First-principles data

AlH(CH3) adsorbate on the NiAl(110) slab with mixed Al–Ni termination and a pre-existing adlayer of 5.3 CH3 units per nm², 0.94 nm² cell; r2SCAN+rVV10//rev-vdW-DF2 (remark: the same calculation in rev-vdW-DF2 missed its lab check on clean surfaces); formation energy with respect to solid Al and gas-phase CH4: -0.71 eV; change in adsorption energy relative to the clean surface (positive = weaker binding): -0.04 eV
monoclinic zirconium oxide (#14), Ti_Zr-La_Zr pair, charge 0, spin 1/2, about C1 symmetry, nucleus: O with 1 O at 2.16 Å and 3 Zr at 2.16 to 2.20 Å, with the most spin; r2SCAN on HSE06 geometries (remark: a lower, rearranged state exists; in a test radical the isotropic part was over 25% off the all-electron value); isotropic ¹⁷O HFCC: -94.9 MHz; anisotropic part b of the ¹⁷O hyperfine interaction (A∥ = a_iso + 2b): -94.6 MHz
adsorbate-free cubic-phase TaN(100) with structural distortion, surface N atom (bonded to 5 Ta, and to Hf of the adsorbate; 0.5 Å below the adsorbate-free surface's top heavy atom) beside intact adsorbed HfI4, coverage 0.65 per nm²; r2SCAN on r2SCAN+rVV10 geometries (remark: the thin slab distorts; the surface is metastable, as it has a lower form); net Bader charge of the nitrogen atom in the ground state: -1.84 e; Bader charge on N in the core-hole state, including the charge of the hole: -1.50 e
4H-SiC (P63mc), C on Si's site next to a vacancy of Si, on the hexagonal site of Si and the quasi-cubic site of Si, net spin 0 μB at charge 0 and 1 μB at charge -1, in a metastable form at charge -1; HISS (remark: the spin is unsure; may be a broken-symmetry spin state; such values missed their lab check); Franck–Condon shift d_FC in charge state 0, from the geometry of charge state -1: 0.44 eV; dimensionless Huang–Rhys coupling constant S for the defect relaxing in charge state 0 from its charge -1 geometry: 6.8; energy of the effective phonon mode at charge 0, 1D configuration coordinate for the 0/-1 transition: 59 meV; Franck–Condon shift d_FC in charge state -1, from the geometry of charge state 0: 0.40 eV; dimensionless Huang–Rhys coupling constant S for the defect relaxing in charge state -1 from its charge 0 geometry: 6.1; energy of the effective phonon mode at charge -1, 1D configuration coordinate for the 0/-1 transition: 57 meV
zinc-blende ZnSe, v_Se-N_Se pair, in its lowest form at each charge; HSE06 (remark: not checked against measurements); (−1/+1) level relative to the valence band maximum: 1.85 eV; linear pressure coefficient of ε(+1/-1) − E_VBM: -135 meV/GPa; pressure derivative of the (+1/-1) level depth below the conduction-band minimum: 207 meV/GPa
8-formula-unit perovskite CaTiO3 supercell with 1 Bi_Ca and 1 K_Ca, lowest arrangement found, stress-free, space group Pm, pseudocubic axes a ≤ b ≤ c; PBEsol (remark: the same calculation in r2SCAN+rVV10 missed its lab check; the perovskite cell's tilts and polarity may come from its cation order; functionals give different space groups; the cell is polar, so this may be a frozen ferroelectric's response); frequency of the soft mode polarized along a: 44 cm^-1; frequency of the b-polarised soft phonon: 52 cm^-1; soft phonon frequency for polarization along c: 52 cm^-1; soft-mode fraction of the ionic dielectric constant along a: 0.30; soft-mode dielectric strength normalised to the sum over all polar phonons (E ∥ b): 0.76; soft-mode share of the c-axis lattice permittivity: 0.11
wurtzite AlN with 8.33% Y on the cation sublattice, (0001) film at +3% biaxial strain, one quasi-random Al44Y4N48 cell, uniform polarization reversal through the layered hexagonal structure; r2SCAN+rVV10; P_s = ΔP/2 along the c axis: 111.9 μC/cm2; average anion displacement relative to the cations: 1.033 Å; effective charge of an anion over its travel: -3.06 e
a-InZnO (In:Zn = 2:1), O atom (bonded to 3 In and 1 Zn; 2.80 Å from the defect) at an O vacancy with one H 3.7 Å away (charge -1; as H on metal; the missing O was bonded to 1 In and 2 Zn; the metals nearest to the vacant site are Zn at 1.7 Å, In at 1.8 Å, Zn at 1.8 Å, Zn at 3.0 Å and In at 3.4 Å); r2SCAN (remark: such values missed their lab check; a learned potential made the glass; it may ionize in a larger cell; metals trap two of the electrons, and in HSE06 such forms are almost never as stable as charge +1); ¹⁷O NMR quadrupolar coupling parameter C_Q: -2.30 MHz; quadrupolar asymmetry: 0.13
gaseous TaCl5(PMe3), name: pentachloro(trimethylphosphine)tantalum; G0W0@ωB97X-D3(BJ)//ωB97X-D3(BJ) (remark: not checked against measurements); vertical ionization energy from occupied level 19 (counted from the HOMO, degenerate levels as one): 25.2 eV
O dangling bond (backed by one Al) with added H near the interface of amorphous Al2O3 on monolayer MoS2, 0.3 Å into the amorphous Al2O3 from interface 2; r2SCAN+rVV10 (remark: one site in one model; shallow levels aren't counted; a lower structure may be missing; a form with H as a separate proton is probably lower); thermodynamically stable charge state over the entire 1L-MoS2 band gap: 0.00 e
monoclinic hafnium dioxide (#14), Y_Hf-Al_Hf pair, charge -1, spin 1/2, about C1 symmetry, nucleus: Hf with 7 O at 2.03 to 2.28 Å, 3.71 Å from the atom with the most spin; r2SCAN on HSE06 geometries (remark: this charge is never the stable one; the isotropic part lacks core polarization); Hf-177 isotropic HFCC: -6.31 MHz; ¹⁷⁷Hf anisotropic hyperfine parameter b (A∥ = a + 2b): 0.95 MHz
bare Cu2O(111), surface Cu atom (bonded to O, and to N of the adsorbate; 0.3 Å below the adsorbate-free surface's top heavy atom) beside reacted SiH2(NHtBu)2 (split into C8H21N2Si (on Cu and O) and OH (with O from the slab, with no bond to the surface)), coverage 0.81 per nm²; r2SCAN on r2SCAN+rVV10 geometries (remark: another termination may be more stable; the surface is metastable, as it has a lower form; includes a rearrangement of the slab; other products may be lower); net Bader charge of the copper atom in the ground state: 0.55 e; Bader charge on Cu in the core-hole state, including the charge of the hole: 1.09 e
amorphous SiO2 with 4.1 Si-CH3 per nm², one impact of a neutral 35 eV Ar atom, incident along the normal, aimed at a point 0.1 Å from the middle of the widest gap between the top atoms, on a line that passes 1.83 Å from O 1.7 Å below the top and 1.53 Å from O 2.5 Å below the top, slab at 0 K; r2SCAN molecular dynamics (remark: not checked against measurements; one trajectory, not a mean; a learned potential made the glass); angle between the outgoing direction of the reflected Ar and the surface normal: 21 °; θ_scat of reflected Ar (measured from the incident direction): 159 °
CH2C(OH)CHCO* → CH2C(O)CHCO* + H* on Rh(100); RPBE//rev-vdW-DF2; E_a from the adsorbed reactant: 0.51 eV; transition-state energy relative to the gas-phase reactant: -1.17 eV
Al(CH3)Cl(ads) → Al(CH3)(ads) + Cl(ads) on Al/Cu-terminated θ-CuAl2(101); rev-vdW-DF2 (remark: this method puts whole depositions too far uphill); Δ_rE for separately adsorbed species: 0.01 eV
gaseous IrO4, name: iridium tetroxide; binary-encounter-Bethe (BEB) theory on G0W0 levels//ωB97X-D3(BJ) (remark: not checked against measurements); total cross section for ionization by electron impact at 100 eV: 10.5 Å²; total cross section for ionization by electron impact at 200 eV: 9.16 Å²; total cross section for ionization by electron impact at 500 eV: 5.83 Å²; total cross section for ionization by electron impact at 1000 eV: 3.65 Å²
additional rhodium atom in the amorphous Sc2O3 matrix, charge +2, Fermi level at mid-gap, mean over cells' lowest sites; DD-PBE0 on r2SCAN geometries (remark: not checked against measurements; a learned potential made the glass); formation energy with μ_Rh set to the energy of an isolated Rh atom: -2.71 eV
F_i point defect near the interface of a-HfO2 on a-InGa3Zn2O8, 5.4 Å into the amorphous InGa3Zn2O8 from interface 1, bonded to 1 Ga at charge +1, bonded to 2 Zn at charge -1; HSE06 (remark: one site in one model; a metastable level; the glass itself may hold the carrier; this method missed its lab check; includes rebonding); vertical CTL (0 → -1) referenced to the VBM of a-InGa3Zn2O8: 3.15 eV; relaxation energy after the vertical transition from charge 0 to -1: 2.37 eV; offset ΔQ of the potential energy minima in the configuration coordinate diagram, 0/-1: 24.5 amu^½ Å
near-interface V_O, SiO2 on Si-strained Si0.75Ge0.25(001), 0.4 Å into the amorphous SiO2 from interface 1, at a site bonded to 2 Si; HISS (remark: one site in one model; the same calculation in HSE06 missed its lab check); effective U for charge state +1: -2.66 eV
single Ca atom on freestanding 1H-WSe2 monolayer with two adjacent Se vacancies in the top Se layer; rev-vdW-DF2 on r2SCAN+rVV10 geometries (remark: the same calculation in r2SCAN+rVV10 missed its lab check); binding energy at the most stable site, relative to the free atom (positive = bound): 2.94 eV; energy at the penetration transition state, referenced to the free atom: 2.05 eV; most favorable site energy, adatom on the perfect sheet as reference: -2.29 eV; E_TS for penetration vs. adatom on the pristine sheet: 2.69 eV
reaction [Cr(H2O)6]³⁺ + I⁻ ⇌ [CrI(H2O)5]²⁺ + H2O in aqueous solution; ωB97M-V/SMD//B3LYP-D4 with 12 explicit outer waters (remark: this method missed its lab check; the method's mean absolute error on like measurements is 2.5 log units); common logarithm of the equilibrium binding constant at 25 °C: -4.8; Δ_rG° at 25 °C: 27.3 kJ/mol
reaction Si2Cl6* → 2 SiCl3* on Ni-terminated δ-Ni2Si(100) (axes b < a < c) precovered with 22.9 Ni per nm², 1.05 nm² cell; RPBE//rev-vdW-DF2 (remark: the path may rise further; only an estimate, as no saddle converged; further bonds break past the saddle); transition-state energy relative to the gas-phase reactant: 0.67 eV
amorphous InGaZnO4 (cooled at 270 K/ps), O atom (bonded to 1 Ga and 3 Zn; 3.63 Å from the defect) at an O vacancy with one H 4.0 Å away (charge -1; as H on metal; the missing O was bonded to 2 In and 1 Ga; the metals nearest to the vacant site are Zn at 1.7 Å, In at 2.0 Å, In at 2.5 Å, Zn at 3.0 Å and Ga at 3.5 Å); r2SCAN (remark: such values missed their lab check; a learned potential made the glass; it may ionize in a larger cell; metals trap two of the electrons, and in HSE06 such forms are almost never as stable as charge +1); ¹⁷O NMR quadrupolar coupling parameter C_Q: -2.84 MHz; quadrupolar asymmetry: 0.73
pristine Ir(111), Si atom (in a molecule with no bond to the surface; bonded to 3 Cl and Si; one of 2 alike) of intact adsorbed Si2Cl6, coverage 0.98 per nm²; r2SCAN ΔSCF on r2SCAN+rVV10 geometries (remark: not checked against measurements; at best metastable, as a reacted form is lower); Si 2p3/2 BE shift due to initial-state effects (reference: Si attached to 3 Cl and one other Si in an isolated Si2Cl6 molecule, after addition of the work function of the surface without adsorbate): 0.57 eV
overall reaction WF6(g) + 2NH3(g) = W(s) + N2(g) + 6HF(g); ωB97M(2) with measured sublimation enthalpies (remark: the same calculation in ωB97M-V missed its lab check); reaction enthalpy at 298 K: 3.23 eV
niobium metal (#229), freestanding [110]-oriented nanowire, 1.54 nm in diameter,, 48 atoms per repeat, 300 K, current along the wire; r2SCAN (remark: not checked against measurements; magnetic here, unlike the bulk, perhaps spuriously; functionals differ widely on its moments; its moments gain little, and may vanish with more k-points); G_ball: 11.1 G₀; ballistic conductance per unit area: 0.460 ×10¹⁵ S/m²; per-area ballistic conductance ratio (G/A)/(G/A)_bulk: 0.249; σ/σ_bulk (same constant τ): 0.0737; percentage of ballistic conductance from the spin channel that dominates transport: 50 %
a-HfO2/ML-MoS2, O atom (bonded to 3 Hf at 2.15 to 2.31 Å; 0.0 Å from the defect's centre; 2.0 Å into the amorphous HfO2 from the interface) at an O dangling bond (backed by three Hf) (charge -1; 2.0 Å into the amorphous HfO2 from the interface) in a stack; r2SCAN ΔSCF on HSE06+D3(BJ) geometries (remark: atoms' shifts narrowly missed their lab check; one small model of the interface); ΔE_B(O 1s) relative to the same atom in the defect-free system: -2.49 eV
adsorbed WF6 on clean GaSb(110), coverage 0.63 per nm², intact; RPBE-D3//r2SCAN+rVV10 (remark: the same calculation in r2SCAN+rVV10 missed its lab check; the gap nearly closes, so it's sensitive to the cell and method); adsorption energy (negative if bound): -0.43 eV
wurtzite aluminum nitride (#186), Au_Al, charge -1, spin 1/2, about C3v symmetry, nucleus: Al with 4 N at 1.84 to 1.91 Å, 3.09 Å from the atom with the most spin, mean of 3 alike; HSE06 (remark: the isotropic part lacks core polarization); isotropic ²⁷Al HFCC: 2.35 MHz; axial part b of the aluminum-27 hyperfine interaction (A∥ = A_iso + 2b): 0.79 MHz
wet-etch step in which aqueous NH2O⁻ breaks the Ge-Si bond of the SiGe cluster model GeH(SiH3)(OH)-SiH3, 3 further explicit waters, etchant at 1 mol/L, direct path with no adduct; PBE0-D3(BJ)/SMD//B3LYP-D4 (remark: this method missed its lab check); free energy of the pre-reaction complex with respect to the isolated reactants at 25 °C: -1.5 kJ/mol; relative Gibbs energy ΔG of the intermediate (bond cleaved, incoming group bound to the central atom, 25 °C, separated reactants as zero): 73.7 kJ/mol; G(TS2) − G(separated reactants) for H transfer at 25 °C: 84.6 kJ/mol; ΔG(separated reactants → product complex) at 25 °C: 8.2 kJ/mol
reaction Zn(iPr-amd)(C2H5)* → Zn(iPr-amd)* + C2H5* on Cu(111), iPr-amd: N,N'-diisopropylacetamidinate; RPBE//rev-vdW-DF2; transition-state energy relative to the gas-phase reactant: 1.44 eV
vanadium mononitride (#187), nickel diffusion via vacancies, on V's site, paired with a vacancy of V; PBEsol on r2SCAN geometries (remark: not checked against measurements); vacancy–solute binding energy, positive for attraction: 0.30 eV